Calculated properties

[optB88-vdW//rev-vdW-DF2] the reaction CHNH* → HCN* + H* on Ni/Si-terminated NiSi(111) (remark: the same calculation in rev-vdW-DF2 missed its lab check): reaction barrier measured from the adsorbed reactant = 1.42 eV